Computed values

r2SCAN+D3(BJ) gives Se₅S (space group P1, triclinic) (+1% uniaxial strain parallel to [001]) an E(ε) − E(0) of 0.185 meV per atom and a uniaxial stress (+ tensile, − compressive) of 0.247 GPa.
DFT-PBE predicts that fluorite-type barium difluoride has a static dielectric constant of 9. Measurements on BaF2 (Fm-3m) find a static permittivity of 7.32 (fluorite, 298 K).
GW (G0W0 from PBE) predicts that lithium scandium tetrafluoride (LiScF₄) (space group R3̄m, rhombohedral) (applied [0001]–[11̄00] shear of +4.5%) has a computed minimum direct band gap of 10.24 eV.
PBE0 gives Cd₆Se₅Te (space group P3m1, trigonal) a computed minimum direct band gap of 1.551 eV.